Computed values

r2SCAN meta-GGA run on Pd₂InF₈ (C2/m), +1% uniaxial strain along [010] finished: min. optical phonon freq. at Γ (imag. as negative) = 69.08 1/cm
MS-B86bl run on CaAg5 (P6/mmm) finished: D(E) averaged from about 0.2 eV below to about 0.2 eV above E_F = 0.373 states/eV per atom
r2SCAN+SOC run on InCdBiCl6 (P312) finished: average volume per atom = 31.9 A^3/atom
GGA-PBEsol run on Zr₃GeO₈ (I4̄2m), +1.5% shear strain between [001] and [110] (remark: without LO-TO splitting) finished: highest Γ-point phonon frequency = 737 1/cm
GGA-PBEsol run on CsLiSe (P4/nmm) finished: mass per unit volume = 4.324 g/cm^3, ⟨d_NN⟩ = 2.955 Å, cell length a = 4.631 Å, cell length c = 7.837 Å, average distance from the Cs site to its 9 nearest neighbors = 3.575 Å
DFT-LDA run on MgY₂Rh (P4/mmm) (remark: doubtful) finished: average band velocity magnitude at E_F = 3.466 10⁵ m/s
optB88-vdW run on CaYC4 (Cmmm), +3% uniaxial strain along [001] (remark: without LO-TO splitting) finished: highest Γ-point phonon frequency = 1772 1/cm
WC run on BaCaW₂O₈ (I4̄) finished: average volume per atom = 14.7 A^3/atom
GGA-PBEsol run on sodium zinc antimonide (NaZnSb) (P6₃/mmc) finished: ΔH_f = -0.27 eV per atom
MACE-MPA-0+D3(BJ) (machine-learned potential) run on AlSiO₃ (P3̄1m) finished: elastic stiffness coefficient c44 = 34.27 GPa, highest phonon frequency at q = 0 for the cell used in the calculation = 778.0 1/cm, Poisson's ratio ν_H in the Hill approximation = 0.289, polycrystalline P-wave velocity = 8.787 km s⁻¹, transverse wave speed c_T in a polycrystalline solid = 4.790 km s⁻¹, elastic-constant Debye temperature T_D = 708.3 K
r2SCAN meta-GGA run on CaFeF₆ (R3̄) (remark: doubtful: two programs disagree under PBEsol) finished: average volume per atom = 14.0 A^3/atom
r2SCAN meta-GGA run on ordered ZnS₀.₅Se₀.₅ (P4̄m2), +2.4% biaxial strain in the (001) plane (remark: doubtful: two programs disagree under PBEsol) finished: min. optical phonon freq. at Γ (imag. as negative) = 66.37 1/cm
r2SCAN meta-GGA run on BaHgSe₂ (Amm2) finished: hole effective mass (harmonic mean over directions) = 0.768 m_0
GGA-PBEsol run on IrPdSi₂ (Pmn2₁) finished: ΔH_f = -0.71 eV per atom
MACE-MPA-0 (machine-learned potential) run on Zr3NbZn2 (P4/mmm) finished: average volume per atom = 19.5 A^3/atom
MACE-MPA-0+D3(BJ) (machine-learned potential) run on Be₂CdHgTe₄ (I4̄) (remark: without LO-TO splitting) finished: highest Γ-point phonon frequency = 480 1/cm
TM run on CdZn3O4 (Amm2) (remark: doubtful: the cell isn't fully relaxed) finished: average volume per atom = 13.6 A^3/atom
HSE06 hybrid DFT run on MoPd3 (I4/mmm) finished: D(E) averaged from about 0.2 eV below to about 0.2 eV above E_F = 0.523 states/eV per atom, average band velocity magnitude at E_F = 5.435 10⁵ m/s, VRH shear modulus G = 98.50 GPa, aggregate Young's modulus Y (VRH) = 259.3 GPa, elastic stiffness coefficient c11 = 322.3 GPa, elastic stiffness coefficient c12 = 212.8 GPa
DFT-LDA run on B1 lead monosulfide, +1.5% shear strain between [110] and [001] finished: E_strained − E_unstrained = 0.197 meV per atom, shear stress component = 0.223 GPa
r2SCAN meta-GGA run on Mg₂AlNO₂ (Cmc2₁) finished: calculated bandgap energy = 3.51 eV
rVV10 run on HfSn2S6 (R-3) finished: hole effective mass (harmonic mean over directions) = 0.470 m_0, VRH shear modulus G = 18.98 GPa, aggregate Young's modulus Y (VRH) = 48.29 GPa, elastic stiffness coefficient c11 = 108.0 GPa, elastic stiffness coefficient c12 = 35.05 GPa
GGA-PBEsol run on ScZrIn6 (P4/mmm) finished: electron-phonon resistivity at 300 K = 16.9 uOhm cm
GGA-PBEsol run on magnesium metavanadate (MgV₂O₆) (Amm2) finished: min. optical phonon freq. at Γ (imag. as negative) = 61.81 1/cm
HSE06 hybrid DFT run on monoclinic yttrium sesquioxide (C2/m) finished: calculated min. direct gap = 5.822 eV; vs observed: Y2O3 (cubic, Ia-3): band gap 5.6 eV
r2SCAN+SOC run on YScZn2Ga2 (P-3m1) finished: calculated bandgap energy = 0.00 eV
r2SCAN meta-GGA run on Ta2WB6 (R-3m) finished: ΔH_f = -0.47 eV per atom
r2SCAN meta-GGA run on Hf₅ZrRh₄Cu₂ (I4/mmm) finished: D(E) averaged from about 0.4 eV below to about 0.4 eV above E_F = 0.729 states/eV per atom, highest phonon frequency at q = 0 for the cell used in the calculation = 186.4 1/cm, mixing enthalpy with respect to P4/mmm Hf₃Rh₂Cu and P4/mmm Zr₃Rh₂Cu = 6.818 meV per atom
GGA-PBEsol run on LuInB₂O₆ (R3̄) finished: average volume per atom = 10.8 A^3/atom
r2SCAN meta-GGA run on Sc₂TiN₃ (P3̄m1), on the lattice of Sc2HfN3 finished: electron-phonon resistivity at 300 K = 45.5 uOhm cm
r2SCAN meta-GGA run on cubic antiperovskite Ca3GeO (Pm-3m), at 4 GPa (remark: doubtful) finished: min. optical phonon freq. at Γ (imag. as negative) = 98.90 1/cm
rev-vdW-DF2 run on TaWSe3Te (P3m1), +3% biaxial strain in the (0001) plane finished: min. optical phonon freq. at Γ (imag. as negative) = 16.06 1/cm
GGA-PBEsol run on ordered Mg₀.₂Cd₀.₈Se (R3m), -1.2% biaxial strain in the (0001) plane finished: average volume per atom = 27.4 A^3/atom